Simulation summary

A Zn atom (bonded to 4 O; 3.43 Å from the defect) at an O vacancy holding two H (charge 0; as two H on metals; the missing O was bonded to 1 In, 1 Ga and 1 Zn; nearest metals Zn at 2.6 Å, In at 2.6 Å, Ga at 2.7 Å, Zn at 2.9 Å and Zn at 3.2 Å) in InGaZnO4 (amorphous, low density, 5.53 g/cm³) was studied in DFT-r2SCAN (remark: such values missed their lab check; a learned potential made the glass), where its quadrupole coupling C_Q of ⁶⁷Zn equals -5.5 MHz and its field-gradient asymmetry η equals 0.79.
A Zn atom (bonded to 5 O; 3.69 Å from the defect) at an O vacancy holding one H (charge +1; as H on metal; the missing O was bonded to 1 In and 2 Zn; nearest metals Zn at 1.8 Å, In at 2.0 Å, Zn at 2.8 Å, Zn at 2.9 Å and Zn at 3.0 Å) in a-InGaZnO (In:Ga:Zn = 1:1:2) was studied in HSE06 on r2SCAN geometries (remark: such values missed their lab check; a learned potential made the glass; the sign means little, as η is near 1), where its quadrupole coupling C_Q of ⁶⁷Zn equals -32.4 MHz.